{"formula": "CsPuVS4", "sg": "P21/m", "xc": "r2SCAN+rVV10", "E_F-referenced center of mass of the occupied V 3d partial DOS [eV]": -3.22, "S 3p orbital occupancy per atom": 4.6, "E_F-referenced center of mass of the occupied S 3p partial DOS [eV]": -3.42}
{"formula": "InTi5Se8", "sg": "C2/m", "xc": "DFT-r2SCAN", "E_F-referenced center of mass of the occupied Se 4p partial DOS [eV]": -3.77}
{"formula": "La2CrC2", "sg": "P42/mnm, tetragonal", "xc": "DFT-r2SCAN", "E_F-referenced center of mass of the occupied C 2p partial DOS [eV]": -2.98}
{"formula": "Ag2GeTe3", "sg": "Imm2, orthorhombic", "xc": "r2SCAN+rVV10", "E_F-referenced center of mass of the occupied Te 5s partial DOS [eV]": -11.46, "Te 5p orbital occupancy per atom": 4.4, "E_F-referenced center of mass of the occupied Te 5p partial DOS [eV]": -2.90}
{"formula": "La3ZrAs4", "sg": "Cmmm, orthorhombic", "xc": "r2SCAN+rVV10", "E_F-referenced center of mass of the occupied As 4s partial DOS [eV]": -10.54, "As 4p orbital occupancy per atom": 3.8, "E_F-referenced center of mass of the occupied As 4p partial DOS [eV]": -2.62}
{"formula": "InTi3S6", "sg": "R-3", "xc": "DFT-r2SCAN", "E_F-referenced center of mass of the occupied S 3p partial DOS [eV]": -3.62}
{"formula": "ZrInBi", "sg": "P4/nmm, tetragonal", "xc": "r2SCAN+rVV10", "E_F-referenced center of mass of the occupied Bi 6s partial DOS [eV]": -11.05, "Bi 6p orbital occupancy per atom": 3.4, "E_F-referenced center of mass of the occupied Bi 6p partial DOS [eV]": -2.71}
{"formula": "Rb3MnSc3Te8", "sg": "R-3m, rhombohedral", "xc": "r2SCAN+rVV10", "E_F-referenced center of mass of the occupied Te 5s partial DOS [eV]": -10.50, "Te 5p orbital occupancy per atom": 4.8, "E_F-referenced center of mass of the occupied Te 5p partial DOS [eV]": -2.07}